[phonons alone in r²SCAN, at 300 K] Sc8C2N3 (space group C2/m, #12): r2SCAN electron mean free path at 300 K, including any spin-orbit correction = 10.2 nm, intrinsic (phonon-limited) resistivity ρe-ph at T = 300 K (r²SCAN plus SOC correction, if any) = 31.41 uOhm cm
[phonons alone in r²SCAN, at 300 K] RhTc (space group P-6m2, #187): r2SCAN electron mean free path at 300 K, including any spin-orbit correction = 6.3 nm, intrinsic (phonon-limited) resistivity ρe-ph at T = 300 K (r²SCAN plus SOC correction, if any) = 9.84 uOhm cm
[phonons alone in r²SCAN, at 300 K] ScPdGa (space group Pnma): r2SCAN electron mean free path at 300 K, including any spin-orbit correction = 4.0 nm, electron-phonon resistivity ρe-ph at T = 300 K = 39.01 uOhm cm
[phonons alone in r²SCAN, at 300 K] Mn5Si3-type Zr5Si3 (space group P63/mcm): r2SCAN electron mean free path at 300 K, including any spin-orbit correction = 7.0 nm, intrinsic (phonon-limited) resistivity ρe-ph at T = 300 K (r²SCAN plus SOC correction, if any) = 38.58 uOhm cm